First-principles data

Within GGA-PBEsol, a (11$\bar{2}$0) slab of BaPtZn [P6$_{3}$/mmc] (slab thickness = 6.6 Å) is found to have an E$_{vac}$ − E$_{F}$ of 3.0 eV.

A (110) slab of NbMoN [P4/nmm] (slab thickness = 8.7 Å) was studied in GGA-PBEsol, where its E$_{vac}$ − E$_{F}$ equals 3.9 eV.

A (101) slab of V$_{8}$Mo [I4/mmm] (slab thickness = 5.6 Å) was studied in GGA-PBEsol, where its E$_{vac}$ − E$_{F}$ equals 3.9 eV.

Within GGA-PBEsol, a (110) slab of Co$_{8}$Si [I4/mmm] (slab thickness = 20.8 Å) is found to have an E$_{vac}$ − E$_{F}$ of 4.9 eV.

A (010) slab of EuIrSn$_{2}$ [Cmcm] (slab thickness = 5.5 Å) was studied in GGA-PBEsol, where its E$_{vac}$ − E$_{F}$ equals 3.2 eV.

Within r²SCAN, a (110) slab of Ru$_{2}$CoNi$_{2}$Al$_{5}$ [P4/mmm] (slab thickness = 8.3 Å) is found to have an E$_{vac}$ − E$_{F}$ of 4.9 eV.

Within MGGAC, a (100) slab of LaRuPdSi$_{2}$ [I$\bar{4}$m2] (slab thickness = 6.2 Å) is found to have an E$_{vac}$ − E$_{F}$ of 3.8 eV.

A (10$\bar{1}$0) slab of Ag$_{3}$CuIn$_{3}$ [P6$_{3}$/mmc] (slab thickness = 14.4 Å) was studied in GGA-PBEsol, where its E$_{vac}$ − E$_{F}$ equals 4.2 eV.

A (010) slab of IrP$_{2}$ [P2$_{1}$/c] (slab thickness = 14.5 Å) was studied in HLE17, where its E$_{vac}$ − E$_{F}$ equals 6.1 eV.

Within SG4, a (10$\bar{1}$0) slab of Sc$_{2}$ZnAl$_{3}$ [P6$_{3}$/mmc] (slab thickness = 9.2 Å) is found to have an E$_{vac}$ − E$_{F}$ of 3.6 eV.

A (100) slab of Fe$_{5}$Ir [Cmmm] (slab thickness = 6.1 Å) was studied in GGA-PBEsol, where its E$_{vac}$ − E$_{F}$ equals 5.1 eV.

Within r²SCAN, a (010) slab of Sr$_{6}$GeN$_{2}$ [C2/m] (slab thickness = 7.9 Å) is found to have an E$_{vac}$ − E$_{F}$ of 2.5 eV.